DFT results

DFT-r2SCAN gives La2TcH6 (Fm-3m) a density of 5.93 g/cm³, a cohesive energy of 3.74 eV/atom and a states at Fermi level of 0.491 per eV per atom. r2SCAN+rVV10 gives AlCrO3 (R-3) a density of 4.67 g/cm³, an energy above competing phases of 17 meV/atom and a cohesive energy of 6.12 eV/atom. DFT-r2SCAN predicts that LaRuSi (P4/nmm) has a density of 6.86 g/cm³, an energy above competing phases of -32 meV/atom, a cohesive energy of 5.81 eV/atom and a states at Fermi level of 0.73 per eV per atom. DFT-r2SCAN predicts that PrPdP (P6_3/mmc) has a density of 7.49 g/cm³, an energy above competing phases of -60 meV/atom and a states at Fermi level of 0.29 per eV per atom. r2SCAN+rVV10 predicts that Bi7Ni2I4 (C2/m) has a density of 7.65 g/cm³, an energy above competing phases of 30 meV/atom, a cohesive energy of 2.76 eV/atom and a states at Fermi level of 0.22 per eV per atom. DFT-PBEsol predicts that BaPtBi (P2_13) has a density of 9.55 g/cm³ and a states at Fermi level of 0.30 per eV per atom. DFT-r2SCAN predicts that Y3Th3H8F13 (R3m) has a density of 5.12 g/cm³ and a cohesive energy of 5.12 eV/atom. DFT-r2SCAN gives Hg2AuSbF6 (R3) a density of 8.81 g/cm³, an energy above competing phases of 49 meV/atom, a cohesive energy of 2.99 eV/atom and a states at Fermi level of 0.07 per eV per atom. DFT-r2SCAN predicts that InGa5B2O12 (Pmn2_1) has a density of 5.87 g/cm³ and a cohesive energy of 5.31 eV/atom. DFT-r2SCAN predicts that TiBeB (P63/mmc) (no spin) has a density of 3.88 g/cm³, a cohesive energy of 5.48 eV/atom and a states at Fermi level of 0.454 per eV per atom. r2SCAN+rVV10 predicts that CsLuS2 (P63/mmc) has a density of 5.67 g/cm³, an energy above competing phases of -88 meV/atom and a cohesive energy of 5.00 eV/atom. DFT-r2SCAN predicts that PbNbSe2 (P-6m2) has a density of 7.72 g/cm³, an energy above competing phases of -12 meV/atom, a cohesive energy of 4.41 eV/atom and a states at Fermi level of 0.46 per eV per atom. DFT-r2SCAN gives Ti2NbP2H2 (R-3m) a density of 4.97 g/cm³, a cohesive energy of 4.76 eV/atom and a states at Fermi level of 0.659 per eV per atom. DFT-r2SCAN gives LiMgHgIn (F-43m) a density of 7.21 g/cm³, an energy above competing phases of 92 meV/atom, a cohesive energy of 1.75 eV/atom and a states at Fermi level of 0.21 per eV per atom. r2SCAN+rVV10 predicts that NaBi(IO3)4 (Cc) has a density of 5.62 g/cm³, an energy above competing phases of 0 meV/atom and a cohesive energy of 3.13 eV/atom. DFT-r2SCAN predicts that Y2ON (I4_1/amd) has a density of 6.08 g/cm³, an energy above competing phases of 34 meV/atom, a cohesive energy of 6.55 eV/atom and a states at Fermi level of 0.23 per eV per atom. DFT-r2SCAN gives K2BeSnSb2 (R3m) a density of 3.87 g/cm³ and an energy above competing phases of 25 meV/atom. r2SCAN+rVV10 predicts that Cs3RbKI5 (R3m) has a density of 4.35 g/cm³, an energy above competing phases of 18 meV/atom and a cohesive energy of 2.88 eV/atom. DFT-r2SCAN predicts that FeN4 (Fd-3m) has a density of 1.08 g/cm³, an energy above competing phases of 196 meV/atom, a cohesive energy of 4.63 eV/atom and a states at Fermi level of 0.20 per eV per atom. r2SCAN+rVV10 gives SrICl3 (R3m) a density of 2.89 g/cm³, an energy above competing phases of 154 meV/atom and a cohesive energy of 3.17 eV/atom. r2SCAN+rVV10 predicts that BaPt2Sb2 (P4/nmm) has a density of 10.68 g/cm³, a cohesive energy of 4.90 eV/atom and a states at Fermi level of 0.54 per eV per atom. DFT-PBEsol gives ScRuSb (I4/mmm) a density of 7.66 g/cm³ and a states at Fermi level of 0.58 per eV per atom. r2SCAN+rVV10 gives MoO3·H2O (P2_1) a density of 3.86 g/cm³, an energy above competing phases of -5 meV/atom and a cohesive energy of 4.81 eV/atom. As measured, H2MoO4 (phase not stated) has a density of 3.112 g/cm³. r2SCAN+U predicts that CdTiO3 (Pnma) has a density of 6.28 g/cm³ and an energy above competing phases of 27 meV/atom. Experimentally, it has a density of 6.5 g/cm³ (orthorhombic, 298 K).